Computed values

3C-silicon carbide [F-43m], Si vacancy defect, ground-state configuration in each charge state by DD-r2SCAN (remark: the spin is unsure; not checked against measurements) → (-/0) thermodynamic transition level above the valence band edge 1.58 eV, dε(0/-1)/dP, referenced to the VBM -7 meV/GPa, d[EC − ε(0/-1)]/dP 5 meV/GPa
monoclinic hafnia, Cd substitutional on Hf, total magnetic moment 0 μB for q = 0 and 1 μB for q = -1 by HISS (remark: one charge is never the lowest (negative U); this method missed its lab check) → (-/0) thermodynamic transition level above the valence band edge 2.03 eV, (-/0) thermodynamic transition level below the conduction band edge 4.54 eV
alpha-aluminum oxide [R-3c], Cd substitutional on Al, ground-state configuration in each charge state by HSEsol (remark: not checked against measurements) → (-/0) thermodynamic transition level above the valence band edge 1.35 eV, dε(0/-1)/dP, referenced to the VBM 8 meV/GPa, d[EC − ε(0/-1)]/dP 41 meV/GPa
wurtzite aluminum nitride, C substitutional on N, ground-state configuration in each charge state by r2SCAN (remark: not checked against measurements) → (-/0) thermodynamic transition level above the valence band edge 1.22 eV, dε(0/-1)/dP, referenced to the VBM 3 meV/GPa, d[EC − ε(0/-1)]/dP 39 meV/GPa
β-silicon nitride [P63/m], vanadium substitutional on Si by DD-RSH-CAM (remark: less sure for a partly filled d or f shell; this method missed its lab check) → (0/+) thermodynamic transition level above the valence band edge 1.19 eV, (0/+) thermodynamic transition level below the conduction band edge 5.69 eV, (-/0) thermodynamic transition level above the valence band edge 2.79 eV, (-/0) thermodynamic transition level below the conduction band edge 4.09 eV, (2-/-) thermodynamic transition level above the valence band edge 5.73 eV, (2-/-) thermodynamic transition level below the conduction band edge 1.15 eV
N_O in a-InGaZnO4 (cooling rate 3 K/ps), site: O, original bonds: O–Ga 1.89 Å, O–Ga 1.89 Å, O–Ga 1.92 Å by r2SCAN (remark: a learned potential made the glass; not checked against measurements, and a related check on crystals missed; one site in one model; includes a lasting rearrangement of the glass) → (-/+) thermodynamic transition level above the valence band edge 0.76 eV
wurtzite gallium(III) nitride [P63mc], defect pair of a Ga vacancy defect and a F substitutional on N, total magnetic moment 2 μB for q = +1 and 1 μB for q = 0 by HSE06 (remark: the spin is unsure) → (0/+) thermodynamic transition level above the valence band edge 1.11 eV, (0/+) thermodynamic transition level below the conduction band edge 2.10 eV
Au_Mo in free-standing monolayer 2H-MoS2 by HSE06 (remark: such values missed their lab check) → (-/0) thermodynamic transition level above the valence band edge 1.55 eV, (-/0) thermodynamic transition level below the conduction band edge 0.68 eV, defect level ε(0/-1) with respect to the vacuum level -4.83 eV, (2-/-) thermodynamic transition level above the valence band edge 2.53 eV, (2-/-) thermodynamic transition level below the conduction band edge -0.31 eV, defect level ε(-1/-2) with respect to the vacuum level -3.84 eV
alpha-quartz silicon dioxide, Sc substitutional on Si, ground-state configuration in each charge state by HSE06 (remark: not checked against measurements) → (-/0) thermodynamic transition level above the valence band edge 1.43 eV, dε(0/-1)/dP, referenced to the VBM 6 meV/GPa, d[EC − ε(0/-1)]/dP 99 meV/GPa
zinc-blende SiGe [F-43m], Pd on Si's site, an ordered alloy, net spin 1 μB at charge -1 and 0 μB at charge -2 by HISS (remark: the spin is unsure; this method missed its lab check) → (2-/-) thermodynamic transition level above the valence band edge 1.25 eV, (2-/-) thermodynamic transition level below the conduction band edge 0.10 eV
diamond cubic silicon [Fd-3m], defect pair of Li in an interstitial position and a Si vacancy, total magnetic moment 3 μB for q = 0 and 2 μB for q = -1 by r2SCAN (remark: the spin is unsure; this method missed its lab check) → (-/0) thermodynamic transition level above the valence band edge 0.50 eV, (-/0) thermodynamic transition level below the conduction band edge 0.28 eV
monoclinic zirconium dioxide [P21/c], Pd substitutional on Zr, ground-state configuration in each charge state by r2SCAN (remark: not checked against measurements) → (2-/-) thermodynamic transition level above the valence band edge 1.80 eV, dε(-1/-2)/dP, referenced to the VBM 4 meV/GPa, d[EC − ε(-1/-2)]/dP -3 meV/GPa